Relaxed structures from a DFT study of interstitial O near the interface of amorphous Al2O3 on amorphous InGaZn4O7

They can include metastable forms and reference structures, such as a clean host or a free molecule. Learned potentials proposed many of the starting structures, and made any amorphous part.

A periodic cell (Al52Ga11In11O156Zn44), relaxed in r2SCAN:
274
Lattice="11 0 0 0 11 0 0 0 25.5228" pbc="T T T"
Al 3.608 1.337 0.056
Zn 3.568 4.38 0.061
Zn 0.549 1.325 0.222
O 5.52 3.895 0.186
O 8.555 7.748 0.189
Al 10.677 4.572 0.372
Zn 2.262 6.945 0.354
Zn 5.078 8.613 0.37
Ga 6.617 0.483 0.527
Zn 10.508 7.872 0.502
O 6.978 9.713 0.584
In 7.542 5.805 0.665
O 3.196 8.822 0.785
Zn 8.607 2.28 1.448
O 2.987 5.593 1.449
O 5.995 7.19 1.433
O 3.953 1.85 1.711
O 10.417 1.544 1.849
O 6.855 1.35 2.131
O 7.756 3.96 2.078
O 0.858 7.59 2.115
In 7.734 8.439 2.131
O 10.843 4.466 2.162
In 5.694 3.188 2.288
Zn 4.453 6.511 2.396
Zn 1.351 5.695 2.589
O 8.668 6.581 2.566
Zn 2.354 8.883 2.631
Zn 10.726 10.877 2.807
O 9.534 9.352 2.959
O 1.674 10.666 3.039
Ga 3.045 0.941 3.066
Zn 0.329 2.766 3.18
O 4.866 4.87 3.336
In 8.94 4.809 3.645
Zn 10.481 7.681 3.557
O 3.789 7.904 3.628
O 6.947 9.577 3.661
O 2.16 2.427 3.808
O 4.402 10.971 3.828
Zn 6.308 0.611 3.861
O 5.474 2.503 4.397
Zn 5.252 8.958 4.449
O 1.95 5.46 4.453
Ga 8.647 10.014 4.605
O 10.199 3.358 4.721
In 3.422 3.838 4.684
O 10.285 0.16 4.796
Zn 5.735 5.754 4.841
O 0.924 8.37 4.862
O 9.951 6.298 5.04
Zn 2.604 7.296 5.085
Zn 1.016 10.315 5.246
O 7.561 5.014 5.281
O 7.672 0.439 5.355
O 6.355 7.386 5.574
Zn 4.315 0.545 5.7
In 0.378 4.824 5.754
O 8.926 8.637 5.798
Zn 9.443 1.582 5.908
Ga 8.13 6.861 5.915
O 4.65 4.663 6.105
O 2.461 0.255 6.17
In 6.457 3.245 6.181
O 5.064 9.767 6.213
O 1.853 3.587 6.648
In 10.753 7.95 6.618
O 3.279 7.731 6.833
Zn 6.656 10.801 6.912
O 5.419 1.466 7.047
Zn 1.542 1.658 7.013
O 8.212 2.475 7.136
Zn 5.374 8.159 7.25
O 0.593 6.168 7.427
O 0.791 9.524 7.43
Zn 2.859 9.611 7.393
O 10.726 1.499 7.58
O 8.758 6.896 7.734
Zn 4.693 5.121 7.987
O 6.26 4.041 8.214
Zn 2.367 6.799 8.222
O 6.77 9.608 8.421
Zn 9.717 2.88 8.528
Ga 1.994 3.843 8.511
O 5.608 6.761 8.54
Zn 4.254 1.195 8.576
Zn 0.071 10.857 8.621
Zn 7.003 2.344 8.777
Zn 7.309 5.631 8.849
O 2.577 2.123 8.872
Zn 10.254 5.733 8.934
O 3.868 10.31 8.921
O 3.125 5.133 9.128
In 8.365 8.513 9.162
O 8.803 4.482 9.331
O 0.408 4.017 9.393
O 9.538 10.153 9.669
O 2.368 7.748 9.84
O 5.705 1.396 9.935
O 8.572 2.053 10.054
Zn 5.71 10.234 10.063
O 10.439 7.163 10.231
O 1.18 10.979 10.241
O 7.537 7.081 10.423
Zn 5.532 7.286 10.396
In 2.859 9.621 10.684
Ga 8.575 0.382 10.798
In 2.155 1.707 10.961
Ga 1.083 7.281 11.036
Ga 8.428 3.694 11.088
Zn 3.476 5.115 11.219
O 4.777 8.853 11.242
O 6.606 3.918 11.341
Zn 0.416 4.427 11.348
O 7.206 10.345 11.319
Ga 5.414 2.488 11.379
Zn 10.798 9.996 11.393
O 3.709 3.192 11.479
Zn 8.99 6.958 11.731
O 3.483 0.324 11.821
O 9.612 4.957 11.82
O 4.943 6.149 11.94
O 1.712 5.79 12.029
O 1.206 8.824 12.031
O 0.739 2.694 12.129
O 9.79 0.442 12.162
O 9.424 8.662 12.622
Zn 6.471 5.314 12.767
O 8.464 2.66 12.853
Zn 4.751 7.858 12.973
Zn 7.756 9.574 12.999
O 5.643 1.638 13.119
Ga 10.198 2.007 13.094
Al 4.124 0.55 13.417
O 7.999 6.245 13.601
Zn 0.028 8.603 13.679
Zn 9.661 5.29 13.772
O 3.032 7.55 13.874
Al 2.014 6.094 13.992
Ga 7.127 2.44 14.09
Zn 1.593 2.732 14.101
Zn 4.332 3.265 14.096
O 6.351 8.341 14.084
O 2.766 4.463 14.206
O 0.218 6.679 14.186
O 3.2 1.683 14.296
O 6.19 4.082 14.336
O 4.248 10.011 14.35
O 0.238 1.266 14.36
O 10.536 3.737 14.357
O 7.255 10.648 14.579
O 1.27 9.63 14.818
Al 2.886 8.931 14.947
Al 7.563 7.322 14.969
Al 5.824 9.791 15.241
Al 0.421 0.027 15.506
O 7.847 1.915 15.723
O 9.039 7.851 15.812
Al 8.214 0.216 15.91
O 1.822 6.036 15.947
O 9.782 10.427 15.914
O 4.371 5.724 16.037
Al 0.173 6.706 16.007
Al 10.756 3.774 16.076
Al 2.971 4.503 16.133
Al 5.913 4.778 16.065
O 4.599 3.248 16.188
O 1.509 3.325 16.221
O 6.841 6.366 16.236
O 5.405 0.168 16.563
O 10.1 5.412 16.55
O 3.166 8.44 16.612
O 6.402 8.887 16.663
Al 9.732 8.98 16.947
O 0.973 0.626 16.975
O 7.405 4.131 16.977
O 0.302 8.159 17.036
Al 4.864 1.767 17.135
O 9.876 2.861 17.228
Al 3.535 6.549 17.431
Al 1.66 2.08 17.471
Al 7.984 2.507 17.523
Al 8.564 5.339 17.527
O 7.852 0.054 17.663
Al 6.495 7.481 17.822
Al 1.851 8.628 17.806
O 3.076 4.773 17.93
Al 6.254 10.214 17.934
O 3.295 1.497 17.96
O 6.189 2.338 18.229
O 5.019 6.699 18.477
O 7.819 6.56 18.553
O 2.393 7.218 18.641
O 9.507 9.426 18.665
O 1.789 10.028 18.819
O 1.125 2.944 18.906
O 8.816 1.91 19.095
Al 10.227 3.073 19.094
O 9.185 4.556 19.089
O 6.32 8.836 19.103
Al 2.947 0.273 19.175
O 5.424 0.229 19.297
Al 8.989 0.152 19.259
O 4.342 10.201 19.274
Al 2.527 4.218 19.487
Al 5.731 3.128 19.727
O 6.429 4.737 20.046
O 3.936 3.121 20.093
O 1.135 5.288 20.076
Al 8.175 5.587 20.148
Al 5.181 6.004 20.103
Al 9.943 8.449 20.059
O 10.605 0.244 20.332
O 0.657 8.321 20.276
Al 2.003 6.97 20.358
Al 5.032 8.769 20.44
O 9.297 6.949 20.485
Al 1.033 10.071 20.522
O 3.568 5.583 20.64
O 7.835 10.865 20.601
O 2.292 0.394 20.797
O 10.56 3.027 20.936
O 3.288 8.339 20.982
Al 6.237 0.411 21.061
O 5.908 2.129 21.171
O 5.815 7.246 21.184
Al 0.584 4.362 21.438
Al 10.747 1.449 21.702
O 9.496 9.141 21.655
O 5.313 10.027 21.655
Al 4.224 2.65 21.841
O 8.355 5.512 22.041
O 2.202 3.748 22.063
O 1.83 6.603 22.163
Al 9.008 7.271 22.207
Al 8.481 10.497 22.243
O 0.896 10.059 22.433
Al 3.282 5.334 22.526
Al 2.319 0.314 22.59
O 9.264 1.153 22.596
O 3.93 1.143 22.733
Al 2.974 8.061 22.743
O 4.704 4.087 22.827
O 6.847 0.362 22.96
O 1.062 1.621 22.969
O 10.791 4.784 22.985
O 7.626 7.911 23.039
Al 5.953 7.24 23.06
O 4.2 6.823 23.179
O 10.414 7.457 23.305
O 7.546 3.377 23.436
Al 8.955 4.569 23.363
Al 10.602 9.262 23.444
Al 5.029 10.547 23.381
O 3.236 9.846 23.489
Al 7.909 1.669 23.592
Al 0.812 6.34 23.679
Al 1.643 3.26 23.798
O 8.956 9.938 23.916
Al 6.028 4.225 24.009
O 2.277 5.081 24.116
O 5.736 8.884 24.084
O 6.509 5.89 24.216
O 1.925 7.864 24.224
Al 7.689 8.872 24.567
O 3.027 2.727 24.769
Al 2.103 9.555 25.025
O 5.039 0.419 25.066
O 0.4 3.155 25.14
O 9.072 4.73 25.145
O 0.281 9.506 25.145
O 8.006 1.445 25.307
O 2.164 0.307 25.515
O 0.346 6.134 25.453

A periodic cell (Al52Ga11In11O156Zn44), relaxed in r2SCAN:
274
Lattice="11 0 0 0 11 0 0 0 25.5228" pbc="T T T"
Al 3.608 1.337 0.056
Zn 3.568 4.381 0.06
Zn 0.548 1.325 0.221
O 5.52 3.895 0.185
O 8.555 7.748 0.189
Al 10.677 4.572 0.372
Zn 2.261 6.946 0.355
Zn 5.078 8.612 0.37
Ga 6.617 0.483 0.527
Zn 10.507 7.872 0.501
O 6.977 9.713 0.584
In 7.542 5.805 0.665
O 3.196 8.822 0.785
Zn 8.607 2.28 1.448
O 2.987 5.593 1.449
O 5.995 7.19 1.433
O 3.953 1.85 1.711
O 10.417 1.544 1.849
O 6.854 1.35 2.131
O 7.756 3.96 2.078
O 0.859 7.59 2.115
In 7.734 8.439 2.131
O 10.843 4.465 2.162
In 5.694 3.188 2.287
Zn 4.453 6.511 2.396
Zn 1.351 5.695 2.589
O 8.668 6.581 2.565
Zn 2.355 8.883 2.631
Zn 10.726 10.877 2.806
O 9.534 9.352 2.958
O 1.674 10.666 3.039
Ga 3.045 0.941 3.066
Zn 0.328 2.766 3.18
O 4.865 4.87 3.336
In 8.94 4.808 3.645
Zn 10.481 7.68 3.556
O 3.79 7.904 3.628
O 6.947 9.577 3.661
O 2.159 2.427 3.808
O 4.402 10.971 3.828
Zn 6.307 0.611 3.861
O 5.475 2.503 4.397
Zn 5.252 8.957 4.449
O 1.95 5.46 4.453
Ga 8.647 10.014 4.604
O 10.199 3.358 4.721
In 3.421 3.838 4.684
O 10.285 0.16 4.795
Zn 5.735 5.754 4.841
O 0.924 8.37 4.862
O 9.951 6.298 5.04
Zn 2.604 7.296 5.085
Zn 1.016 10.315 5.245
O 7.561 5.014 5.281
O 7.672 0.439 5.355
O 6.355 7.386 5.574
Zn 4.314 0.544 5.701
In 0.378 4.823 5.754
O 8.925 8.637 5.798
Zn 9.443 1.582 5.908
Ga 8.13 6.861 5.915
O 4.649 4.663 6.105
O 2.46 0.254 6.17
In 6.457 3.245 6.181
O 5.065 9.767 6.213
O 1.852 3.587 6.648
In 10.753 7.95 6.617
O 3.278 7.732 6.834
Zn 6.656 10.801 6.912
O 5.419 1.465 7.047
Zn 1.541 1.658 7.014
O 8.212 2.475 7.136
Zn 5.373 8.159 7.25
O 0.593 6.168 7.427
O 0.79 9.524 7.431
Zn 2.858 9.611 7.394
O 10.726 1.499 7.58
O 8.757 6.895 7.733
Zn 4.693 5.121 7.986
O 6.26 4.041 8.214
Zn 2.366 6.799 8.222
O 6.77 9.608 8.422
Zn 9.717 2.88 8.528
Ga 1.994 3.843 8.511
O 5.607 6.761 8.54
Zn 4.253 1.195 8.576
Zn 0.07 10.857 8.621
Zn 7.003 2.344 8.777
Zn 7.309 5.631 8.849
O 2.577 2.123 8.871
Zn 10.254 5.732 8.934
O 3.868 10.31 8.92
O 3.125 5.133 9.128
In 8.365 8.512 9.161
O 8.802 4.482 9.331
O 0.408 4.017 9.393
O 9.537 10.153 9.67
O 2.368 7.748 9.84
O 5.704 1.396 9.935
O 8.572 2.053 10.054
Zn 5.71 10.234 10.064
O 10.438 7.164 10.231
O 1.18 10.979 10.241
O 7.537 7.081 10.423
Zn 5.532 7.286 10.396
In 2.859 9.621 10.684
Ga 8.575 0.382 10.799
In 2.155 1.707 10.961
Ga 1.082 7.282 11.036
Ga 8.428 3.694 11.088
Zn 3.476 5.115 11.219
O 4.777 8.853 11.242
O 6.606 3.918 11.341
Zn 0.416 4.427 11.348
O 7.205 10.346 11.321
Ga 5.414 2.488 11.379
Zn 10.798 9.996 11.393
O 3.708 3.192 11.479
Zn 8.989 6.958 11.731
O 3.483 0.324 11.821
O 9.612 4.957 11.82
O 4.942 6.149 11.94
O 1.712 5.791 12.029
O 1.206 8.824 12.031
O 0.739 2.694 12.129
O 9.79 0.442 12.163
O 9.423 8.662 12.622
Zn 6.471 5.314 12.767
O 8.464 2.661 12.853
Zn 4.751 7.858 12.973
Zn 7.755 9.574 13
O 5.643 1.639 13.12
Ga 10.198 2.008 13.094
Al 4.124 0.551 13.417
O 7.999 6.245 13.601
Zn 0.028 8.604 13.679
Zn 9.661 5.29 13.772
O 3.032 7.55 13.874
Al 2.014 6.094 13.992
Ga 7.127 2.44 14.09
Zn 1.593 2.732 14.101
Zn 4.332 3.265 14.095
O 6.35 8.341 14.085
O 2.766 4.463 14.206
O 0.218 6.679 14.187
O 3.199 1.683 14.296
O 6.19 4.082 14.336
O 4.248 10.011 14.349
O 0.238 1.266 14.36
O 10.536 3.738 14.356
O 7.255 10.647 14.579
O 1.269 9.631 14.818
Al 2.885 8.931 14.947
Al 7.563 7.322 14.969
Al 5.823 9.791 15.242
Al 0.421 0.028 15.506
O 7.847 1.915 15.723
O 9.037 7.853 15.812
Al 8.214 0.216 15.91
O 1.822 6.036 15.947
O 9.782 10.427 15.914
O 4.371 5.724 16.037
Al 0.173 6.706 16.008
Al 10.756 3.774 16.076
Al 2.971 4.503 16.133
Al 5.913 4.778 16.065
O 4.599 3.248 16.188
O 1.509 3.325 16.221
O 6.842 6.365 16.237
O 10.099 5.412 16.55
O 5.405 0.168 16.563
O 3.166 8.44 16.612
O 6.4 8.886 16.664
Al 9.732 8.98 16.947
O 0.973 0.627 16.976
O 7.405 4.131 16.977
O 0.302 8.159 17.036
Al 4.864 1.768 17.135
O 9.876 2.862 17.228
Al 3.535 6.549 17.431
Al 1.659 2.081 17.471
Al 7.984 2.507 17.523
Al 8.562 5.34 17.526
O 7.852 0.053 17.663
Al 6.495 7.482 17.823
Al 1.851 8.628 17.806
O 3.077 4.773 17.93
Al 6.253 10.214 17.934
O 3.295 1.497 17.96
O 6.188 2.338 18.229
O 5.019 6.699 18.477
O 7.819 6.56 18.554
O 2.393 7.218 18.641
O 9.507 9.425 18.665
O 1.789 10.028 18.819
O 1.125 2.945 18.906
O 8.817 1.909 19.095
Al 10.226 3.073 19.094
O 9.185 4.556 19.089
O 6.32 8.836 19.103
Al 2.947 0.273 19.175
O 5.424 0.229 19.297
Al 8.989 0.151 19.259
O 4.342 10.201 19.273
Al 2.527 4.218 19.487
Al 5.731 3.128 19.727
O 6.429 4.736 20.046
O 3.936 3.121 20.093
O 1.135 5.289 20.076
Al 8.175 5.587 20.148
Al 5.181 6.004 20.104
Al 9.943 8.449 20.059
O 10.605 0.244 20.332
O 0.657 8.321 20.276
Al 2.003 6.971 20.358
Al 5.032 8.769 20.441
O 9.297 6.949 20.485
Al 1.033 10.071 20.522
O 3.568 5.583 20.64
O 7.835 10.865 20.601
O 2.292 0.394 20.797
O 10.56 3.027 20.936
O 3.288 8.339 20.982
Al 6.237 0.411 21.061
O 5.908 2.129 21.171
O 5.815 7.246 21.184
Al 0.584 4.362 21.438
Al 10.746 1.45 21.702
O 9.495 9.141 21.655
O 5.312 10.027 21.655
Al 4.224 2.65 21.841
O 8.355 5.512 22.041
O 2.201 3.748 22.062
O 1.829 6.603 22.163
Al 9.008 7.271 22.207
Al 8.48 10.497 22.243
O 0.896 10.059 22.433
Al 3.282 5.334 22.526
Al 2.319 0.314 22.59
O 9.264 1.153 22.596
O 3.93 1.143 22.733
Al 2.973 8.061 22.743
O 4.704 4.087 22.827
O 6.847 0.362 22.96
O 1.061 1.621 22.969
O 10.791 4.784 22.985
O 7.626 7.911 23.039
Al 5.953 7.24 23.059
O 4.2 6.823 23.179
O 10.414 7.457 23.305
O 7.546 3.377 23.436
Al 8.955 4.569 23.363
Al 10.602 9.262 23.444
Al 5.028 10.547 23.381
O 3.236 9.846 23.489
Al 7.909 1.669 23.592
Al 0.812 6.34 23.679
Al 1.642 3.261 23.798
O 8.956 9.938 23.916
Al 6.028 4.225 24.009
O 2.277 5.081 24.116
O 5.736 8.884 24.084
O 6.509 5.89 24.216
O 1.925 7.864 24.224
Al 7.689 8.872 24.567
O 3.027 2.727 24.768
Al 2.103 9.555 25.025
O 5.039 0.419 25.066
O 0.399 3.155 25.14
O 9.072 4.73 25.145
O 0.281 9.506 25.145
O 8.006 1.445 25.307
O 2.164 0.308 25.515
O 0.346 6.134 25.453

A periodic cell (Al52Ga11In11O156Zn44), relaxed in r2SCAN:
274
Lattice="11 0 0 0 11 0 0 0 25.5228" pbc="T T T"
O 2.183 0.31 0.016
Al 3.627 1.344 0.061
Zn 3.566 4.38 0.075
Zn 0.557 1.312 0.226
O 5.508 3.857 0.187
O 8.58 7.765 0.189
Al 10.676 4.571 0.365
Zn 2.269 6.942 0.367
Zn 5.099 8.647 0.374
Ga 6.661 0.504 0.517
Zn 10.53 7.9 0.481
O 7.021 9.734 0.578
In 7.572 5.826 0.676
O 3.217 8.825 0.801
Zn 8.633 2.3 1.449
O 6.015 7.208 1.434
O 2.998 5.596 1.464
O 3.963 1.859 1.723
O 10.436 1.548 1.86
O 6.885 1.36 2.134
O 7.768 3.978 2.078
O 0.874 7.599 2.11
In 7.754 8.458 2.127
O 10.853 4.466 2.156
In 5.709 3.187 2.286
Zn 4.475 6.52 2.392
Zn 1.354 5.7 2.591
O 8.689 6.597 2.575
Zn 2.373 8.885 2.639
Zn 10.74 10.886 2.819
O 9.55 9.36 2.968
Ga 3.061 0.942 3.07
O 1.688 10.666 3.061
Zn 0.345 2.772 3.182
O 4.885 4.877 3.334
Zn 10.491 7.681 3.549
In 8.951 4.816 3.649
O 3.807 7.902 3.638
O 6.961 9.579 3.667
O 2.171 2.424 3.824
O 4.418 10.973 3.835
Zn 6.326 0.612 3.857
O 5.488 2.506 4.399
O 1.959 5.458 4.454
Zn 5.269 8.957 4.458
Ga 8.661 10.014 4.614
O 10.21 3.362 4.721
In 3.439 3.843 4.672
O 10.3 0.16 4.809
Zn 5.745 5.759 4.845
O 0.939 8.37 4.86
O 9.964 6.3 5.046
Zn 2.619 7.292 5.088
Zn 1.04 10.317 5.239
O 7.571 5.017 5.283
O 7.681 0.435 5.366
O 6.365 7.387 5.585
Zn 4.331 0.543 5.704
In 0.389 4.823 5.758
O 8.938 8.637 5.808
Zn 9.45 1.582 5.91
Ga 8.141 6.862 5.922
O 4.652 4.668 6.106
O 2.477 0.254 6.187
In 6.465 3.247 6.181
O 5.071 9.762 6.226
In 10.77 7.951 6.612
O 1.859 3.586 6.66
O 3.286 7.723 6.841
Zn 6.669 10.788 6.924
Zn 1.548 1.662 7.006
O 5.433 1.46 7.053
O 8.22 2.478 7.137
Zn 5.388 8.152 7.262
O 0.601 6.168 7.432
O 0.803 9.519 7.441
Zn 2.873 9.604 7.397
O 10.737 1.503 7.582
O 8.754 6.888 7.74
Zn 4.686 5.115 7.991
O 6.258 4.041 8.211
Zn 2.375 6.792 8.23
O 6.788 9.588 8.434
Zn 9.718 2.881 8.526
Ga 1.987 3.842 8.52
Zn 4.257 1.188 8.572
O 5.593 6.755 8.558
Zn 0.072 10.859 8.614
Zn 7.004 2.346 8.773
O 2.603 2.141 8.908
Zn 7.3 5.636 8.852
Zn 10.242 5.736 8.924
O 3.885 10.3 8.931
O 3.126 5.12 9.152
In 8.395 8.498 9.185
O 8.796 4.482 9.322
O 0.393 4.015 9.384
O 9.531 10.176 9.675
O 2.356 7.741 9.846
O 5.705 1.396 9.929
O 8.566 2.058 10.064
Zn 5.705 10.211 10.062
O 10.401 7.193 10.205
O 1.197 10.993 10.227
O 7.527 7.076 10.438
Zn 5.528 7.289 10.414
In 2.859 9.617 10.685
Ga 8.559 0.386 10.811
In 2.175 1.707 10.979
Ga 1.043 7.295 11.02
Ga 8.435 3.7 11.077
Zn 3.448 5.111 11.232
O 6.618 3.905 11.338
Zn 0.39 4.394 11.342
O 4.76 8.838 11.28
O 7.17 10.378 11.337
Ga 5.454 2.457 11.392
Zn 10.806 10.06 11.375
O 3.756 3.191 11.604
O 3.5 0.323 11.826
O 9.6 4.97 11.808
Zn 8.983 6.963 11.754
O 4.924 6.134 11.944
O 1.653 5.781 11.995
O 1.187 8.848 11.999
O 0.753 2.678 12.129
O 9.773 0.471 12.175
O 9.364 8.697 12.593
Zn 6.466 5.31 12.747
O 8.507 2.728 12.916
Zn 4.665 7.801 13.004
Zn 7.706 9.586 13.011
O 5.682 1.61 13.131
Ga 10.224 2.02 13.13
Al 4.153 0.501 13.425
O 7.992 6.225 13.607
Zn 10.985 8.684 13.619
Zn 9.582 5.177 13.778
Zn 4.278 3.294 13.891
Al 1.838 6.02 13.94
O 2.92 7.454 13.893
Ga 7.149 2.447 14.124
O 0.12 6.782 14.097
O 6.317 8.281 14.108
Zn 1.623 2.656 14.169
O 2.732 4.466 14.159
O 0.272 1.218 14.345
O 6.188 4.08 14.306
O 4.195 9.921 14.322
O 3.268 1.617 14.363
O 10.686 3.804 14.366
O 7.169 10.611 14.608
O 1.228 9.626 14.813
Al 2.811 8.859 14.933
Al 7.564 7.298 14.967
Al 5.755 9.713 15.233
Al 0.353 0 15.523
O 7.947 1.883 15.74
O 9.046 7.891 15.799
O 1.375 5.69 15.873
Al 10.916 6.843 15.903
O 9.699 10.429 15.882
Al 8.105 0.16 15.967
O 4.493 3.297 15.997
Al 5.854 4.748 16.027
O 4.309 5.753 16.02
Al 0.043 4.141 16.071
Al 2.96 4.444 16.088
O 1.615 3.179 16.202
O 6.866 6.354 16.282
O 5.319 0.189 16.494
O 9.881 5.549 16.468
O 3.106 8.31 16.575
O 6.208 8.86 16.71
Al 4.575 1.751 16.842
O 7.381 4.105 16.881
O 0.299 8.202 17.027
Al 9.718 9.031 16.966
O 0.796 0.482 17.077
O 10.122 3.115 17.157
Al 8.325 2.663 17.401
Al 8.391 5.437 17.449
Al 1.501 1.968 17.482
Al 3.577 6.495 17.496
O 7.75 10.827 17.682
O 3.168 1.463 17.847
Al 1.875 8.613 17.838
O 3.038 4.763 17.893
Al 6.402 7.497 17.864
O 5.584 2.686 18.048
Al 6.044 10.264 17.952
O 5.046 6.554 18.505
O 6.902 2.223 18.592
O 7.756 6.623 18.617
O 2.42 7.181 18.652
O 9.531 9.391 18.686
O 9.172 1.764 18.813
O 2.219 10.004 18.835
O 1.162 2.933 18.92
O 9.081 4.505 19.014
Al 10.323 3.143 19.052
O 5.965 8.861 19.111
Al 9.001 0.082 19.203
Al 3.3 0.354 19.221
O 5.078 0.197 19.261
Al 2.514 4.161 19.45
Al 5.727 3.119 19.772
O 3.894 3.115 20.145
O 6.446 4.707 20.12
O 1.148 5.261 20.079
Al 8.196 5.575 20.146
Al 10.024 8.441 20.07
Al 5.204 5.947 20.161
O 0.748 8.371 20.165
O 10.712 0.194 20.326
Al 2.04 6.934 20.364
Al 1.208 10.102 20.448
O 9.402 6.907 20.474
O 7.785 10.898 20.53
Al 5.033 8.669 20.609
O 3.572 5.6 20.674
O 2.473 0.388 20.801
Al 6.104 0.381 20.777
O 10.55 3.04 20.911
O 3.309 8.344 21.012
O 5.842 2.065 21.192
O 5.855 7.198 21.239
Al 0.588 4.353 21.454
O 9.463 9.141 21.612
O 5.304 10.053 21.638
Al 10.748 1.435 21.654
Al 4.197 2.633 21.88
O 8.361 5.524 22.034
O 2.19 3.747 22.1
O 1.828 6.621 22.168
Al 9.026 7.276 22.19
Al 8.422 10.505 22.207
O 0.981 10.004 22.392
O 9.242 1.151 22.523
Al 2.349 0.296 22.599
Al 3.282 5.333 22.552
O 3.931 1.154 22.829
O 4.7 4.081 22.847
Al 2.967 8.072 22.78
O 1.059 1.593 22.939
O 6.87 0.305 23.044
O 10.783 4.793 22.986
Al 5.974 7.218 23.127
O 7.648 7.891 23.056
O 4.204 6.829 23.2
O 10.436 7.481 23.281
O 7.547 3.366 23.424
Al 8.945 4.571 23.359
Al 10.636 9.287 23.409
Al 5.089 10.594 23.386
O 3.276 9.836 23.516
Al 7.918 1.65 23.578
Al 0.81 6.347 23.685
Al 1.629 3.248 23.809
O 8.993 9.944 23.876
Al 6.032 4.199 24.024
O 2.27 5.091 24.132
O 5.764 8.879 24.09
O 6.52 5.863 24.246
O 1.928 7.862 24.251
Al 7.725 8.897 24.556
O 2.998 2.733 24.803
Al 2.13 9.563 25.038
O 5.062 0.419 25.103
O 0.373 3.14 25.128
O 9.07 4.733 25.141
O 0.303 9.535 25.124
O 8.054 1.47 25.305
O 0.337 6.14 25.454
